Calculated properties

Compound & Space group & Method & Remark & top zone-centre optical mode [1/cm] \\
\hline
CoAgCu & C2/m & PBEsol & without LO-TO splitting & 254 \\
CaLa₂As₂ & P4/mbm & PBEsol & without LO-TO splitting & 190 \\
YAsO & Imm2 & SevenNet-l3i5 (machine-learned potential) & without LO-TO splitting & 487 \\
FeIrCo₄ & Pmmm & PBEsol & not the ground state; without LO-TO splitting & 271 \\
Al₂PN & Cm & PET-MAD-S 1.6 (machine-learned potential) & without LO-TO splitting & 674 \\
Cs₃CoH₆ & Fm-3m & PBEsol & without LO-TO splitting & 1805 \\
Au2Ag2SnBi & I4mm & PBEsol & without LO-TO splitting & 145 \\
Ba₂CN₂Br₂ & C2/m & PET-OMat-S (machine-learned potential) & without LO-TO splitting & 1977 \\